At the r2SCAN-D4/SMD//B3LYP-D4 with no outer waters level, the aqueous conversion of [TiOF(H2O)4]⁺ (distorted octahedral, singlet) to [TiF(OH)2(H2O)3]⁺ (octahedral, singlet) (balanced with H2O(l)) (remark: not checked against measurements) shows a standard Gibbs energy change at 25 °C of -15.1 kJ/mol. According to HISS, interstitial C in β-Ga2O3 in C2/m (net spin 0 μB at charge +2 and 1 μB at charge +1) (remark: one charge is never the lowest (negative U); the host also self-traps holes; such barriers missed their lab check, and real ones can be far lower) has a classical capture barrier from the configuration-coordinate curves (hole capture at charge +1) of 1.47 eV. According to DFT-r2SCAN, a-In-Ga-O (In:Ga = 2:1) containing an O_i defect (in the -1 charge state, where oxygen bonds to gallium at 1.86 Å and to indium atoms at 2.23 and 2.23 Å) (remark: a learned potential made the glass) has a Bader charge of that O of -1.12 e. At the DFT-r2SCAN level, an In atom (bonded to 5 O; 2.97 Å from the defect) at interstitial H (charge -1; as H on metal; nearest metals In at 1.8 Å, Ga at 2.3 Å, Ga at 2.9 Å, In at 3.0 Å and Ga at 3.2 Å) in indium gallium oxide (amorphous, 1 In per 1 Ga) (remark: such values missed their lab check, which had only other elements; a learned potential made the glass; usually not the lowest form at this charge) shows a quadrupole coupling C_Q of ¹¹⁵In of -218 MHz and a field-gradient asymmetry η of 0.55. At the rev-vdW-DF2 level, OH on the mixed silicon/titanium-terminated Ti₅Si₃ (0001) surface (remark: this method missed its lab check; the program warned about an electronic state) shows a formation energy (against H2O(g) and H2(g)) of -2.38 eV. At the LAK + Boltzmann transport with a constant relaxation time level, η-Sn₄Au in No. 68 (relaxed using the r2SCAN functional, c the shortest axis and b the longest) (remark: the same calculation in r2SCAN missed its lab check on Hall coefficients for a constant mean free path) shows an ordinary weak-field Hall coefficient at 295 K (negative if electron-like) (field along a) of 1.33 ×10⁻¹⁰ m³/C, an ordinary weak-field Hall coefficient at 295 K (negative if electron-like) (field along b) of -3.12 ×10⁻¹⁰ m³/C, an ordinary weak-field Hall coefficient at 295 K (negative if electron-like) (field along c) of -0.157 ×10⁻¹⁰ m³/C and an ordinary weak-field Hall coefficient at 295 K (negative if electron-like) (averaged over directions) of -0.649 ×10⁻¹⁰ m³/C. According to DFT-r2SCAN, a Zn atom (bonded to 4 O at 1.88 to 2.36 Å) in low-density non-crystalline InGaZnO₄ (mass density 5.24 g/cm³) (quenched structure 3, no defects) (remark: such values missed their lab check; a learned potential made the glass) has a quadrupole coupling C_Q of ⁶⁷Zn of 33.3 MHz and a field-gradient asymmetry η of 0.45. At the PBEsol ΔSCF on r2SCAN+rVV10 geometries level, a C atom (in C5H13O2Si; bonded to 3 H and C) of reacted Si(nPr)(OMe)3 (split into C5H13O2Si (on Mo) and CH3O (on Mo)) on clean Mo(110) (θ = 0.65 nm⁻²) (remark: its lab check passed, but had no case like this; other products may be lower) shows a core-level C 1s binding energy (from the Fermi level, calibrated to one measured line) of 284.82 eV. According to r2SCAN+rVV10, a C atom (in a molecule with no bond to the surface; bonded to 3 H and C) of intact adsorbed RuCpEt(CO)2 on amorphous SiO₂ surface with OH at an areal density of 4.1 nm⁻² (θ = 0.69 nm⁻²) (remark: one small patch, and a learned potential made the glass; the surface is metastable, as it has a lower form) has a shortest bond length C-H of 1.09 Å, a longest bond length C-H of 1.10 Å, a bond length C-C of 1.52 Å and a height above the adsorbate-free surface's top heavy atom of 1.4 Å. At the rev-vdW-DF2 level, Cu(111) with adsorbed CH₂C(O)CHC(O)CO shows a net Bader charge on the adsorbate of -1.01 e, a work function change on adsorption (one adsorbate per 0.9 nm²) of 0.21 eV and a highest harmonic wavenumber of the adsorbate of 3106 cm-1. At the RPBE//rev-vdW-DF2 level, BHF2 adsorbed on Ir(211) (remark: the same calculation in rev-vdW-DF2 missed its lab check; some starts fell apart, so it may be short-lived) shows an adsorption energy (negative if bound) of 0.12 eV and a formation energy (against HF(g), BH3(g) and H2(g)) of -2.60 eV. At the transition-state theory on r2SCAN+rVV10 level, HfI4 adsorbed on clean C54-TiSi₂(001) surface (supercell area 1.57 nm², p_gas = 10 Pa) (remark: not checked against measurements; the slab has a lower form) shows a log10 of the equilibrium fractional coverage by the intact molecule, ignoring reactions (250 °C) of 0.0.